Simulation summary

Cu(dmap)2 adsorbed on Al-terminated θ-CuAl2(001) precovered with 1.6 dmap per nm², 1.83 nm² cell, dmap: 1-dimethylamino-2-propoxide by optB88-vdW//rev-vdW-DF2 (remark: the same calculation in rev-vdW-DF2 missed its lab check on clean surfaces; the layer rearranges into a higher form than its reference, and a lower one may exist; a bond is so stretched that an adsorbate may be little more than its pieces; the clean surface was searched harder than the layer; it binds differently on the clean surface) → change in E$_{ads}$ with respect to the pristine surface (positive = less strongly bound) 1.09 eV
Ni(CH$_{2}$CHCH$_{2}$)$_{2}$ on Si-terminated NiSi$_{2}$(111) with 5.2 preadsorbed CH$_{2}$CHCH$_{2}$ per nm², surface cell area 1.15 nm² by rev-vdW-DF2 (remark: this method missed its lab check on clean surfaces; the surface itself rearranges; it may split as it lands; the layer has a lower arrangement that the search missed; the search may have missed a lower arrangement of the layer; it binds differently on the clean surface) → change in E$_{ads}$ with respect to the pristine surface (positive = less strongly bound) 2.31 eV